{"compound": "intermetallic Ca2Bi", "space_group": "I4/mmm", "system": "(100)-oriented surface, film thickness 12.1 Å", "method": "PW91", "remark": "doubtful: it includes the strain energy of another functional's geometry", "surface energy [J/m2]": 0.60}
{"compound": "double perovskite Ba2LiReO6", "space_group": "Fm-3m", "method": "r2SCAN meta-GGA", "mean electron mass [m_e]": 1.07}
{"compound": "lutetium gallium oxide Lu3GaO6", "space_group": "R-3", "method": "DFT (PBE)", "hole mass (harmonic mean over directions) [m_e]": 1.973}
{"compound": "3R-molybdenum disulfide", "space_group": "R3m", "system": "freestanding sheet, number of layers: 2", "method": "HSE06@PBE", "remark": "doubtful", "electron affinity [eV]": 3.77, "observed": "MoS2 (P63/mmc): electron affinity = 4 eV"}